Computed values

Calculations on loss of a neutral Bi atom on electron ionization of gaseous Bi(OH) to leave OH⁺ and 2 free electrons with ωB97M-V//ωB97X-D3(BJ) (remark: not checked against measurements) yield a thermochemical threshold E_th(0 K) of 15.74 eV.
Calculations on loss of one Cl atom from adsorbed SiHCl2 to the surface, forming SiHCl* and Cl*, on Si-terminated Mo3Si(110) with harmonic transition-state theory on optB88-vdW//rev-vdW-DF2 (remark: the same calculation in rev-vdW-DF2 missed its lab check on barriers) yield a base-10 logarithm of the forward reaction rate constant in s⁻¹ at 200 °C of 10.3, a base-10 logarithm of the forward reaction rate constant in s⁻¹ at 300 °C of 10.7, a base-10 logarithm of the forward reaction rate constant in s⁻¹ at 400 °C of 10.9 and a log10 of the reverse reaction rate per site in s⁻¹ at unit coverages and 300 °C of 10.6.
With DFT-LDA, we obtain for polar orthorhombic (Pca21) Hf0.5Zr0.5O2 with Fe on 6.25% of the cation sites and compensating vacancies on 1.56% of the O sites (stress-free, one Hf15Zr15Fe2O63 SQS, monodomain, 1 = long axis, 3 = polarization direction with fluorite as the nonpolar reference) (remark: not checked against measurements) an elastic modulus C11 of 360 GPa, an elastic modulus C22 of 379 GPa, an elastic modulus C33 of 375 GPa, an elastic modulus C23 of 126 GPa, an elastic modulus C13 of 110 GPa and an elastic modulus C12 of 142 GPa.
Calculations on nitrogen incorporated in place of oxygen in an amorphous oxide of In, Ga and Zn in the atomic ratio 5:1:6 (on the oxygen site formerly bound to zinc at 1.99 and 2.12 Å and to indium at 2.05 and 2.31 Å) with DD-PBE0 (remark: a learned potential made the glass; not checked against measurements, and a related check on crystals missed; one site in one model) yield a charge-state transition level (1+/1−) under the CBM of 0.91 eV and a charge-state transition level (1+/1−) referenced to the VBM of 2.05 eV.
Calculations on the gas-phase dissociation GeF4(NCMe)⁻ (in loosely held pieces) → GeF4⁻ + MeCN (NCMe: acetonitrile) with ωB97M-V//ωB97X-D3(BJ) (remark: not checked against measurements) yield a dissociation energy at 0 K of 0.57 eV.
With PBE0-D3(BJ), we obtain for the gas-phase reaction TiEt → Ti + Et (remark: a ground state's spin is unsure) a ΔH_diss(298 K) of the bond of 217.7 kJ/mol and a reaction entropy ΔS_r (298 K, 1 bar) of 126 J/(mol K).
With ωB97X-D3(BJ), we obtain for gaseous AlCl2(NHMe) (name: dichloro(methylamido)aluminium) an Al Hirshfeld charge of 0.56 e, a Hirshfeld (stockholder) charge of each Cl atom of -0.20 e and a Hirshfeld charge on the methylamido ligand of -0.16 e.
Calculations on the reaction Hf(CH3)* + 3 F* → Hf vacancy + HfF3(CH3)(g) at a top Hf atom (originally bonded to 5 F and 1 O) on a-HfO2 surface, F surface density 6.7 nm⁻² (in-plane supercell area: 1.19 nm2) with ωB97M-V//r2SCAN+rVV10 (remark: not checked against measurements; one patch of a glass that a learned potential made; the surface is metastable, as it has a lower form) yield a desorption energy (E_des) of the etch product of 4.43 eV.
With ωB97X-D3(BJ), we obtain for gaseous BCpCl2⁺ (doublet, cation of: dichloro(cyclopentadienyl)borane) a minimum center–ligand bond length r(B–C) of 1.617 Å, a largest B–C separation between centre and ligand of 3.597 Å, a centre-to-ligand B–Cl distance of 1.723 Å, a Cl-B-Cl bond angle of 122 ° and a ∠Cl–B–Cp of 117 °.
With r2SCAN meta-GGA, we obtain for the Si_Hf–H_i complex in ordered Hf0.5Zr0.5O2 in Pc (orthorhombic (polar), alternately stacked (001) planes of Hf and Zr, defect charge +1, C1 point symmetry) (remark: the structure may be metastable in r2SCAN) a hydrogen–oxygen bond distance in the defect center of 0.976 Å, a H···O distance from the defect H atom to the nearest acceptor it points toward of 1.889 Å, a mean Si–O distance (defect Si to 5 O neighbours) of 1.818 Å and a total spin moment m_spin of 0 μB.
With PBE0-D3(BJ), we obtain for the gas-phase reaction ZnCl(OMe) → ZnHCl + HCHO (remark: not checked against measurements) an enthalpy change of the reaction at 298 K of 107.1 kJ/mol and a reaction entropy ΔS_r (298 K, 1 bar) of 134 J/(mol K).
Calculations on the reaction AlH2* + F* + H2(g) → AlH3* + HF(g) at a top Al atom (originally bonded to 5 F) on amorphous AlF3 (in-plane supercell area: 1.39 nm2) with rev-vdW-DF2//r2SCAN+rVV10 (remark: not checked against measurements; a state may be metastable; one site of one small amorphous model) yield a reaction energy of ligand uptake of 2.14 eV.
Calculations on antipolar Pbca Hf0.5Zr0.5O2 co-doped with 3.12% Al on the cation sublattice and 1.56% F on the anion sublattice (zero stress, one Zr16Hf15AlO63F special quasirandom structure (SQS)) with HSE06 on r2SCAN+rVV10 geometries (remark: not checked against measurements) yield a calculated band gap E_g (counting any defect levels) of 5.58 eV.
Calculations on a-SiOₓ, x = 1.5, with a single Ga interstitial (for q = 0, averaged over cells with only the lowest-energy site of each counted) with r2SCAN+rVV10 on r2SCAN geometries (remark: not checked against measurements; the glass is a bond-switching model; the glass settled further in some cells) yield an E_sol (ref. bulk Ga) of 1.86 eV and a solution energy (atomic Ga reference) of -1.17 eV.
With LAK on r2SCAN geometries, we obtain for an O atom (bonded to 2 In and 1 Ga; 1.66 Å from the defect) at interstitial H (charge +1; as a hydroxyl; nearest metals Ga at 2.4 Å, In at 2.7 Å, Ga at 2.8 Å, In at 2.8 Å and In at 2.8 Å) in amorphous 4:2:3 indium-gallium-zinc oxide (remark: such values missed their lab check; a learned potential made the glass; the sign means little, as η is near 1) a ¹⁷O quadrupolar coupling constant C_Q of 2.13 MHz.
Calculations on Cl_Si in Ni3Si in Pm-3m with r2SCAN meta-GGA yield a relaxation volume in a 216-site supercell of 6.7 Å^3, a nearest defect atom–Ni distance of 2.54 Å and a net atomic charge of the Cl defect atom from Bader analysis of -0.60 e.